Compound & Symmetry & Theory & Electrical resistivity due to phonon scattering at room temperature in the direction of highest conductivity, calculated with r²SCAN [μΩ cm] & r2SCAN electrical resistivity anisotropy ratio (max/min) & Phonon-limited resistivity at 77 K from the Ziman formula (r2SCAN) [μΩ cm] & Temperature coefficient of the phonon-limited resistivity at room temperature in r2SCAN [% per K] & r2SCAN Drude scattering time τ at room temperature [fs] & Drude plasma frequency calculated with r2SCAN [eV] \\
\hline
CsCl-type RhAl & - & r2SCAN & 4.22 & 1.00 & 0.48 & 0.391 & 46.8 & 4.97 \\
trigonal Zr$_{3}$Ta$_{8}$C$_{7}$ & P$\bar{3}$m1, no. 164 & r2SCAN & 14.70 & 1.46 & 1.80 & 0.448 & 22.6 & 3.63 \\
Rh2As & Fm-3m & r2SCAN & 4.52 & 1.00 & 0.68 & 0.364 & 27.2 & 6.31 \\
orthorhombic ReRh & Pmma, no. 51 & r2SCAN & 7.27 & 1.82 & 1.11 & 0.374 & 15.6 & 5.91 \\
tetragonal BaSrSc$_{6}$Ti$_{2}$Os$_{6}$Sb$_{2}$ & P4mm, no. 99 & r2SCAN & 20.76 & 22.16 & 4.76 & 0.366 & 16.9 & 3.08 \\